At the r2SCAN meta-GGA level, intermetallic Sc2IrIn in Fm-3m shows a formation enthalpy of -0.73 eV/atom.
At the r2SCAN meta-GGA level, dolomite calcium magnesium dicarbonate shows a formation enthalpy of -2.33 eV/atom. In experiments on it, the formation enthalpy is -2326.3 kJ/mol (298.15 K).
At the r2SCAN meta-GGA level, intermetallic Ti2Mo3 in R-3m shows a formation enthalpy of -0.10 eV/atom.
According to DFT (PBEsol), gallium niobium nitride (GaNb3N4) in Pm-3m has a formation enthalpy of -0.77 eV/atom.
According to r2SCAN meta-GGA, ZrW7 in P4/mmm has a formation enthalpy of 0.04 eV/atom.
According to r2SCAN+D3, orthorhombic germanium(II) sulfide has a formation enthalpy of -0.28 eV/atom. As measured, it has a formation enthalpy of -69 kJ/mol (298 K).
According to r2SCAN meta-GGA, scandium nickel indium silicide (Sc4Ni2InSi4) in C2/m has a formation enthalpy of -0.83 eV/atom.
At the r2SCAN meta-GGA level, strontium silver silicide (SrAg6Si2) in P4/mmm shows a formation enthalpy of -0.15 eV/atom.
According to r2SCAN+rVV10, lithium zirconium telluride (LiZr3Te6) in P-3m1 has a formation enthalpy of -1.09 eV/atom.
At the r2SCAN+rVV10 level, zirconium niobium oxide (ZrNbO4) in C2/m shows a formation enthalpy of -3.19 eV/atom.
At the r2SCAN+rVV10 level, Rb3CuSe2 in R-3c shows a formation enthalpy of -1.03 eV/atom.
At the r2SCAN meta-GGA level, AlB2-type yttrium disilicide shows a formation enthalpy of -0.55 eV/atom.
According to r2SCAN meta-GGA, Ag2ZnSiSe4 in I-4 has a formation enthalpy of -0.47 eV/atom.
According to r2SCAN meta-GGA, lanthanum platinum aluminum silicide (La2Pt4AlSi3) in P-4m2 has a formation enthalpy of -1.20 eV/atom.
At the HSE06+D3 level, (CH3NH3)2CdI4 in Cmce shows a formation enthalpy of -0.40 eV/atom.
At the r2SCAN+rVV10 level, KLaO2 in R-3m shows a formation enthalpy of -2.92 eV/atom.